First-principles data

1. Se-Ge-S-As glass (11 at.% Ge, 9 at.% S and 6 at.% As, balance Se): r2SCAN meta-GGA (remark: a learned potential made the glass) ε$_s$ 7.93
2. silicon boron potassium oxide glass (B/(Si+B+K) = 0.45, K/(Si+B+K) = 0.05): r2SCAN meta-GGA (remark: a learned potential made the glass) ε$_s$ 4.01
3. Se-S-Ge-Ga glass (37.8 at.% S, 9 at.% Ge and 7 at.% Ga, balance Se): r2SCAN+D3 (remark: a learned potential made the glass) energy of formation per atom -0.114 eV atom⁻¹
4. C-B-N glass (18 at.% B and 17 at.% N, balance C, mass density 2.510 g cm⁻³): r2SCAN+rVV10 (remark: a learned potential made the glass) tensile modulus 322 GPa, CN_avg 3.13, mean bond length 1.461 angstrom, ΔE$_{form}$ 0.197 eV atom⁻¹, pressure 1.9 GPa
5. amorphous Ge26S50Te24: r2SCAN with HSE06's shift (remark: a learned potential made the glass) real part of the refractive index at 1550 nm 2.489
6. Te-Si-Sb glass (26 at.% Si and 5 at.% Sb, balance Te): r2SCAN+rVV10 (remark: a learned potential made the glass) dens. 4.656 g/cm³, tensile modulus 16.3 GPa, CN_avg 2.62, mean bond length 2.600 angstrom, ΔE$_{form}$ 0.0227 eV atom⁻¹
7. zinc aluminum silicon tin oxide glass (Al/(Zn+Al+Si+Sn) = 0.2, Si/(Zn+Al+Si+Sn) = 0.19, Sn/(Zn+Al+Si+Sn) = 0.1): r2SCAN+rVV10 (remark: a learned potential made the glass) dens. 4.381 g/cm³, tensile modulus 91.9 GPa, cation coordination number (mean) 4.37, mean bond length 1.895 angstrom, ΔE$_{form}$ -2.25 eV atom⁻¹
8. amorphous In60Ga40 oxide: r2SCAN with HSE06's shift (remark: a learned potential made the glass) real part of the refractive index at 633 nm 2.058
9. silicon calcium oxide glass (Si$_{0.94}$Ca$_{0.06}$O$_{1.94}$): r2SCAN with HSE06's shift (remark: a learned potential made the glass) calculated Tauc bandgap E$_g$ 7.26 eV, real part of the refractive index at 633 nm 1.493
10. amorphous Sb25As5Se70: r2SCAN+rVV10 (remark: a learned potential made the glass) dens. 4.938 g/cm³, tensile modulus 16.9 GPa, mean bond length 2.564 angstrom, ΔE$_{form}$ -0.0893 eV atom⁻¹
11. SiC$_{0.469}$N$_{0.094}$ glass (mass density 2.448 g cm⁻³): r2SCAN+rVV10 (remark: a learned potential made the glass) tensile modulus 161 GPa, mean bond length 2.053 angstrom, ΔE$_{form}$ 0.153 eV atom⁻¹, pressure -6.4 GPa
12. tantalum bismuth lead titanium oxide glass (Bi/(Ta+Bi+Pb+Ti) = 0.2, Pb/(Ta+Bi+Pb+Ti) = 0.15, Ti/(Ta+Bi+Pb+Ti) = 0.15): r2SCAN with HSE06's shift (remark: a learned potential made the glass) calculated Tauc bandgap E$_g$ 4.02 eV, real part of the refractive index at 633 nm 2.245
13. aluminum boron silicon oxide glass (Al$_{0.76}$B$_{0.18}$Si$_{0.06}$O$_{1.53}$): r2SCAN with HSE06's shift (remark: a learned potential made the glass) calculated Tauc bandgap E$_g$ 6.09 eV, real part of the refractive index at 633 nm 1.650
14. Co-Fe-B-Ta glass (29 at.% Fe, 26 at.% B and 5 at.% Ta, balance Co): r2SCAN meta-GGA (remark: a learned potential made the glass) dens. 8.560 g/cm³, CN_avg 12.1, mean bond length 2.418 angstrom, ΔE$_{form}$ -0.0256 eV atom⁻¹
15. zinc hafnium oxide glass (Zn$_{0.76}$Hf$_{0.24}$O$_{1.24}$): r2SCAN with HSE06's shift (remark: a learned potential made the glass) real part of the refractive index at 633 nm 2.005
16. SiAlMgCaON glass (21.3 at.% Si, 7.6 at.% Al, 7.2 at.% Mg, 4 at.% Ca, 49.1 at.% O and 10.8 at.% N): r2SCAN+rVV10 (remark: a learned potential made the glass) dens. 2.806 g/cm³, tensile modulus 110 GPa, cation coordination number (mean) 4.38, mean bond length 1.871 angstrom, ΔE$_{form}$ -2.69 eV atom⁻¹
17. amorphous Hf50Si50 oxynitride with 50% N: r2SCAN meta-GGA (remark: a learned potential made the glass) ε$_s$ 14.5
18. amorphous Zn35Si30W20Sn15 oxide: r2SCAN+rVV10 (remark: a learned potential made the glass) dens. 4.824 g/cm³, tensile modulus 64.0 GPa, cation coordination number (mean) 4.48, mean bond length 1.862 angstrom, ΔE$_{form}$ -2.21 eV atom⁻¹
19. hafnium strontium lanthanum barium oxide glass (Sr/(Hf+Sr+La+Ba) = 0.22, La/(Hf+Sr+La+Ba) = 0.2, Ba/(Hf+Sr+La+Ba) = 0.1): r2SCAN with HSE06's shift (remark: a learned potential made the glass) calculated Tauc bandgap E$_g$ 5.33 eV, real part of the refractive index at 633 nm 1.963
20. S-Ge-Se glass (36 at.% Ge and 14 at.% Se, balance S): r2SCAN with HSE06's shift (remark: a learned potential made the glass) real part of the refractive index at 1550 nm 2.279
21. amorphous Hf56Ti33La11 oxide: r2SCAN with HSE06's shift (remark: a learned potential made the glass) calculated Tauc bandgap E$_g$ 4.30 eV
22. tantalum lanthanum oxide glass (La/(Ta+La) = 0.38): r2SCAN with HSE06's shift (remark: a learned potential made the glass) calculated Tauc bandgap E$_g$ 4.96 eV, real part of the refractive index at 633 nm 2.082
23. amorphous Ge19Sb8S64.2Te8.8: a learned potential dens. 3.093 g/cm³, number density of atoms 33.68 atoms/nm³
24. SiYBON glass (23.8 at.% Si, 8.4 at.% Y, 6.1 at.% B, 46.3 at.% O and 15.4 at.% N): r2SCAN+rVV10 (remark: a learned potential made the glass) dens. 3.194 g/cm³, tensile modulus 98.2 GPa, cation coordination number (mean) 4.37, mean bond length 1.859 angstrom, ΔE$_{form}$ -2.57 eV atom⁻¹